DFT results

1. WNb3S8 [Cm], neutral B_i center, 36 atoms/cell: r2SCAN-L DOS near E_F (about ±0.4 eV) 0.389 states/eV per atom
2. Ag3Br2Cl2 [P-1]: GFN1-xTB (tight binding) DOS near E_F (about ±0.4 eV) 0.377 states/eV per atom
3. MoN [P63/mmc], Ag substituting for Mo (site 2 of 2), 1 in 16: r2SCAN DOS near E_F (about ±0.4 eV) 0.396 states/eV per atom
4. IrCoNi2Al4 [R-3m], neutral Ni-on-Ir antisite, 32-atom cell: r2SCAN DOS near E_F (about ±0.4 eV) 0.356 states/eV per atom, near-E_F spin polarization -14.32 %, net spin magnetic moment per cell 6.959 μB, maximum local spin moment 1.287 μB
5. TiTa2O6 [P42/mnm]: r2SCAN+rVV10 DOS near E_F (about ±0.4 eV) 0.392 states/eV per atom, near-E_F spin polarization 42.35 %, maximum local spin moment 0.916 μB
6. W2RuCuAl4 [Pmm2], neutral Al vacancy (next to 6 Al, 2 Ru and 4 W), 32-atom cell: MS-PBEl DOS near E_F (about ±0.4 eV) 0.488 states/eV per atom
7. MoW2Nb [Fm-3m], Ta_Nb center, with 25% tantalum: r2SCAN DOS near E_F (about ±0.4 eV) 0.413 states/eV per atom
8. IrRuLaP2 [P4/nmm], neutral V_Ru center, 30 atoms/cell: PBEsol DOS near E_F (about ±0.4 eV) 0.448 states/eV per atom
9. InSc3S [Pm-3m], neutral H_i center, 40 atoms/cell: HSE06 DOS near E_F (about ±0.4 eV) 0.449 states/eV per atom
10. AlTa2Zr2C3 [P3m1]: HSE06 DOS near E_F (about ±0.4 eV) 0.268 states/eV per atom
11. Zn3Cu2Nb [P4/mmm]: optPBE-vdW DOS near E_F (about ±0.4 eV) 0.368 states/eV per atom
12. Rh6MgSiAs3 [P-6m2], neutral Mg_As center, 33 atoms/cell: HSE06 DOS near E_F (about ±0.4 eV) 0.304 states/eV per atom
13. Zn10Cu2Mg [P-1], Pt_Cu center (site 2 of 2), 1 out of 4: r2SCAN DOS near E_F (about ±0.4 eV) 0.260 states/eV per atom
14. Na2NiH4 [I4/mmm]: vdW-DF-cx DOS near E_F (about ±0.4 eV) 0.154 states/eV per atom
15. Al6Rh2CoRu3 [Cmmm], neutral V_Ru center (site 2 of 2), 36 atoms/cell: HSE06 DOS near E_F (about ±0.4 eV) 0.246 states/eV per atom
16. Ti4Hf3N7 [R3m], O_N center (site 1 of 7), with 14.3% oxygen: HISS DOS near E_F (about ±0.4 eV) 0.319 states/eV per atom
17. Ni4HfSi2 [P42/mnm], Sn_Si center, 1 out of 8: r2SCAN+SOC DOS near E_F (about ±0.4 eV) 0.714 states/eV per atom
18. NbTi2Ge2 [P4/mbm], neutral V_Ge center, 40 atoms/cell: OFR2 DOS near E_F (about ±0.4 eV) 0.636 states/eV per atom
19. Ir5Ti6 [Cmmm], neutral Ir_i center, 33 atoms/cell: r2SCAN DOS near E_F (about ±0.4 eV) 0.786 states/eV per atom
20. Al3AgCo [P3m1], Sn_Al center (8-fold site), 1 out of 18: r2SCAN DOS near E_F (about ±0.4 eV) 0.275 states/eV per atom
21. Mo4Ti2Si5 [C2/c], Al_Si center (next to 6 Mo, 3 Si and 1 Ti), 1 out of 20: r2SCAN DOS near E_F (about ±0.4 eV) 0.563 states/eV per atom
22. C11b PdTi2, Nb_Ti center, 1 out of 18: SOGGA DOS near E_F (about ±0.4 eV) 0.807 states/eV per atom
23. CrB-type tantalum monoboride, Ag_Ta center, 1 out of 14: r2SCAN DOS near E_F (about ±0.4 eV) 0.239 states/eV per atom
24. VW3O8 [Immm]: HSE06 DOS near E_F (about ±0.4 eV) 0.093 states/eV per atom, near-E_F spin polarization -56.03 %, maximum local spin moment 1.797 μB